First-principles data

compound & symmetry & case & theory & remark & result \\
\hline
LaThN₂Br & P3m1, #156 & - & r²SCAN+rVV10 & - & D_calc 7.32 g/cc; energy relative to the most stable decomposition products -50 meV atom⁻¹; cohesive energy Ec 6.40 eV/atom \\
LuBiTe & P4/nmm & - & r²SCAN+rVV10 & - & ΔEf -1.02 eV/atom \\
Cu₃Ge₄Te₂I₇ & P3m1, #156 & - & HSE06+D3 & - & V/N 28.7 A^3/atom \\
orthorhombic Sr₂Si & - & - & DFT (r2SCAN) & - & static dielectric constant 25.0 \\
Zr₄CN₃ & R-3m, #166 & wavelength: 800, thickness: 10 & PBEsol, for the best-conducting or the mean polarisation & above a zero of ε1 at 2.56 eV that is too damped to count & lowest plasmon resonance energy (max-conductivity or avg. polarization) 14.95 eV \\
Na2MgSnS4 & P2/m & - & DFT (r2SCAN) & - & V/N 20.2 A^3/atom \\
KCaI3 & Pnma & - & r²SCAN+rVV10 & - & V/N 40.2 A^3/atom \\
Ba₂CaLaSb₃ & Pnma, #62 & - & r²SCAN+rVV10 & - & V/N 38.6 A^3/atom \\
BiInSe₂ & R-3m, #166 & - & DFT (r2SCAN) & - & ΔEf -0.43 eV/atom \\
Rb₃Lu(PO₄)₂ & P-3, #147 & - & DFT (r2SCAN) & - & D_calc 4.66 g/cc; energy relative to the most stable decomposition products -42 meV atom⁻¹; cohesive energy Ec 5.36 eV/atom \\
Sr3Al2O6 & I4/mmm & - & DFT (r2SCAN) & - & theoretical Kane energy at the minimum direct band gap 0.00 eV \\
HfZr₂N₃ & P-3m1, #164 & - & PBEsol with the coupling to phonons & - & γ 7.52 mJ/(mol K²) \\
BaPtF₆ & R-3, #148 & - & DFT (r2SCAN) & - & theoretical band gap Eg 3.22 eV \\
Ti₄WSb & Cmmm, #65 & - & DFT (r2SCAN) & - & D_calc 8.04 g/cc; energy relative to the most stable decomposition products 166 meV atom⁻¹; cohesive energy Ec 5.02 eV/atom; density of states at the Fermi energy 0.82 per eV per atom \\
SrAgP & P6₃/mmc, #194 & - & strained cells' levels (r²SCAN, without spin-orbit coupling) & - & electron deformation potential 3.2 eV \\
Li₂MgZn & F-43m, #216 & - & phonons alone in PBEsol, at 300 K & - & electron λ_mfp(300 K) 10.8 nm \\